DFT results

Within rev-vdW-DF2, the band of the symmetric Si-Cl stretch of Cl bonded to Si (mixed with the Si-Cl stretch of Cl bonded to Hf and Si; one mode per cell) at the reacting site after the step SiCl4 → SiCl3* + Cl* on bare monoclinic HfO2 (-111) slab (cell area 1.3 nm²) (remark: such values missed their lab check in r2SCAN+rVV10; the product may have lower forms) is found to have a harmonic wavenumber of 535 cm-1.
Within r2SCAN, an O vacancy in the near-interface region of Al-doped HfO2/SiO2 on Si(001) (0.2 Å into the amorphous HfO2 from interface 3, the second interface of SiO2 with HfO2, total charge 0, reaction: the O vacancy + H2 → 2 H on its cations) (remark: one path at one site in one model; may include a change elsewhere in the stack; only H's modes are counted; not checked against measurements) is found to have a zero-point correction to the forward barrier (with hydrogen) of -0.066 eV, a zero-point correction to the forward barrier (with deuterium) of -0.047 eV, a zero-point correction to the reverse barrier (with hydrogen) of -0.072 eV, a zero-point correction to the reverse barrier (with deuterium) of -0.051 eV, a zero-point correction to the reaction energy (with hydrogen) of 0.007 eV and a zero-point correction to the reaction energy (with deuterium) of 0.005 eV.
an O vacancy with added F near the interface of amorphous SiO2 on amorphous InGaZnO4 (0.1 Å into the amorphous SiO2 from interface 2) was studied in HSE06 (remark: one site in one model), where its net spin moment (charge state 0) equals 1 μB, its length of the F atom's shortest bond, to Si (charge state 0) equals 1.633 Å, its intrinsic atomic orbital (IAO) charge of the F atom (charge state 0) equals -0.53 e and its largest Hirshfeld spin of one atom, on In (charge state 0) equals 0.34 μB.
Within DD-PBE0 on HSE06 geometries, Ga replacing Al complexed with Y replacing Al in α-Al2O3 (charge -1, spin 1/2, about C1 symmetry, nucleus: O with 2 Al at 1.74 to 1.83 Å, 1 Ga at 2.04 Å and 1 Y at 2.20 Å, 2.04 Å from the atom with the most spin) (remark: this charge is never the stable one) is found to have an isotropic ¹⁷O hyperfine coupling a of -176 MHz, an axial ¹⁷O hyperfine coupling b (A∥ = a + 2b) of -19.7 MHz, a quadrupole coupling eQVzz/h of ¹⁷O of 2.44 MHz and a net spin on the atom (in its Voronoi cell) of 0.133 electrons.
Within LAK on r2SCAN geometries, an O atom (bonded to 1 Ga and 3 Zn; 3.27 Å from the defect) at an O vacancy holding two H (charge +2; as one H on metal and a hydroxyl; the missing O was bonded to 4 Zn; nearest metals Zn at 1.8 Å, Zn at 2.1 Å, Zn at 2.7 Å, Zn at 2.9 Å and Ga at 3.5 Å) in amorphous In-Ga-Zn-O (In:Ga:Zn = 1:3:6) (remark: such values missed their lab check; a learned potential made the glass) is found to have a quadrupole coupling C_Q of ¹⁷O of 1.46 MHz.
Niobium impurity on a silicon site at a pure-edge Lomer dislocation in Si (space group #227) (Burgers vector 1/2⟨110⟩, line along ⟨110⟩, glide plane (001), core structure: 5/7 ring, one defect per 15.4 Å of line) was studied in r2SCAN (remark: the crystal between the cell's cores is strongly sheared), where its distance from Nb to its nearest atom (at the core, charge 0) equals 2.50 Å, its Löwdin charge of Nb (at the core, charge 0) equals 0.48 e, its Hirshfeld moment of Nb (at the core, charge 0) equals 0.63 μB, its distance of its best site from the core's centre (charge 0) equals 4.3 Å and its excess Voronoi volume of its best site in the clean core (charge 0) equals 1.9 %.
Within rev-vdW-DF2 on r2SCAN+rVV10 geometries, the reaction In-O + H2S → In-SH + H-O of one molecule with one In-O bond in InGaZnO4 in non-crystalline form (one typical reaction site, bond length 2.19 Å, first shell of the attacked In: 6 O, of the leaving O: 4 In at 108°, 112° and 139° to the bond) (remark: not checked against measurements; a learned potential made the glass; other bonds change too; the search is unsure in glasses with a metal) is found to have an energy of the molecule beside the bond before it reacts (relative to the free gas and the empty glass) of 2.53 eV.
Within r2SCAN, interstitial H near the interface of SiO2 on the polar faces of Al0.25Ga0.75N (2.4 Å into the amorphous SiO2 from interface 1, the metal face, (0001), of Al0.25Ga0.75N against SiO2, bonded to 1 O at charge +1, bonded to 1 Al + 1 Si at charge -1) (remark: one site in one model; a metastable level in HSE06; the H stays a proton, with its electrons on the stack's own atoms; its depth differs with its charge; the same calculation in HSE06 missed its lab check) is found to have a transition level above valence band of Al0.25Ga0.75N (0/-1) of 1.12 eV.
Within PBEsol, Si migration along the Σ9 (114)[1-10] symmetrical tilt grain boundary in fcc Rh (remark: the same calculation in r2SCAN missed its lab check) is found to have an activation energy including any defect formation (along [1-10]) of 2.33 eV, an activation energy including any defect formation (along [22-1]) of 2.47 eV, an activation energy in the easiest direction minus the bulk's of -0.91 eV and an activation energy in the easiest direction minus the bulk's, plus the segregation energy of -1.33 eV.
The reaction Si-H + H2S → Si-SH + H2 of one molecule with one Si-H bond in amorphous Si40C44H60 (SiC:H, [H] = 42 at.%) (local environment of one 1.5 Å bond selected for an energetically low transition state: target Si linked to 1 H and 3 C, outgoing H to 1 Si) was studied in r2SCAN+rVV10 (remark: this method missed its lab check on reaction energies; the glass is a bond-switching model), where its free energy of reaction (each gas at 1 bar, with the by-product removed to the gas, 25 °C) equals -0.41 eV, its free energy of reaction (each gas at 1 bar, with the by-product removed to the gas, 400 °C) equals -0.29 eV and its free energy of reaction (each gas at 1 bar, with the by-product removed to the gas, 900 °C) equals -0.17 eV.
Within ωB97M-V//r2SCAN+rVV10, the reaction N-H* + SbCl3 → N-SbCl2* + HCl (first ligand exchange) on NH2/NH-terminated β-Si3N4(0001) (6.0 NH2 nm⁻², 6.0 NH nm⁻²) (1.50 nm² surface cell) (remark: r2SCAN+rVV10 missed its lab check on barriers; a higher saddle may lie on the way; no saddle was found) is found to have an activation barrier (from the adsorbed state) of 1.57 eV.
A surface N atom (bonded to 4 Ta, and to Zr of the adsorbate; 0.2 Å above the adsorbate-free surface's top heavy atom) beside intact adsorbed Zr(NEtMe)4 on clean, distorted cubic TaN(100) surface (0.65 nm⁻² coverage) was studied in r2SCAN on r2SCAN+rVV10 geometries (remark: the thin slab distorts; the surface is metastable, as it has a lower form), where its Bader charge of N (ground state) equals -1.68 e and its Bader charge of N (with the core hole, counting its charge) equals -1.42 e.
the gas-phase protolysis Ru(C2H5)Cp(CO)2 + CH3OH → Ru(CH3O)Cp(CO)2 + C2H6 was studied in PBE0-D3(BJ)//ωB97X-D3(BJ) (remark: the same calculation in ωB97M-V missed its lab check on activation energies; part of the path wasn't followed, so the barrier may be higher), where its transition-state enthalpy at 298 K (relative to the separated reactants, singlet path, step 2 of 2) equals 66.3 kJ/mol.
Within LDA, AlN in the flat-layer P6_3/mmc-type hexagonal structure (planarity imposed), with Li on 2.08% and Si on 4.17% of cation sites (no applied stress, one SQS realization with cell contents Al45Si2LiN48) (remark: not checked against measurements) is found to have an energy relative to the wurtzite phase of 179.3 meV per formula unit.
An O atom (bonded to 1 In and 3 Zn; 3.45 Å from the defect) at interstitial H (charge -1; as a hydroxyl; nearest metals Zn at 2.5 Å, Zn at 2.6 Å, Zn at 2.6 Å, In at 2.7 Å and In at 2.7 Å) in In-Zn-O in the amorphous phase (In:Zn at. ratio 1:2) was studied in LAK on r2SCAN geometries (remark: such values missed their lab check; a learned potential made the glass; it may ionize in a larger cell; metals trap two of the electrons, and in HSE06 such forms are almost never as stable as charge +1; includes a lasting rearrangement of the glass), where its quadrupole coupling C_Q of ¹⁷O equals 3.54 MHz.
Within HSE06 on r2SCAN+rVV10 geometries, non-polar orthorhombic HfO2 (space group Pbcn) co-doped with 3.12 cat.% Si and 3.12 cat.% Ti (no applied stress, one SQS realization with cell contents Hf30SiTiO64) (remark: not checked against measurements) is found to have an energy relative to the polar Pca21 phase of -26.2 meV per formula unit.